CdGa$_{2}$HfO$_{6}$ (11-20) surface (space group P-3m1), 3.4 Å film / DFT-r2SCAN / IP 6.90 eV
Rb$_{3}$PtO$_{4}$ (space group I4/mmm) / DFT-r2SCAN / cell parameter a 6.555 Å / lattice parameter c 7.304 Å
SbAsS3 (space group Pnma), Bi substituting for Sb, 1 in 8 / DD-r2SCANH (remark: doubtful: the cells may differ in a second way, such as a distortion that only some of them made, so their differences needn't come from the stated change) / calculated widest band gap in the vicinity of the Fermi level 1.881 eV / calculated highest occupied to lowest unoccupied eigenvalue gap 1.881 eV [experiment: SbAsS3 (amorphous): optical gap = 1.87 eV (film, 298 K, indirect allowed Tauc fit, after 532 nm laser illumination, optical transmission)]
SrYGa$_{4}$ (space group I-4m2) / DFT-PBEsol / heat of formation -0.57 eV/atom
Ag$_{8}$PdZnAl$_{2}$ (space group P4mm), middle pair / DFT-PBEsol (remark: doubtful) / energy of the pair relative to the two isolated defects -0.146 eV
Mg$_{3}$TiRh$_{4}$ (space group P4/mmm), neutral vacant Rh site, 32-atom cell / DFT-PBEsol / electronic density of states near the Fermi level (within about 0.4 eV) 0.409 states/eV per atom
InGa$_{2}$As$_{2}$Sb (100) surface (space group Imm2), 6.3 Å film / DFT-HSE06 / CBM depth below vacuum 4.39 eV
MgRhSb (110) surface (space group F-43m), 13.1 Å film / r2SCAN+SOC (remark: doubtful: it includes the strain energy of another functional's geometry) / surface energy σ 1.02 J m⁻²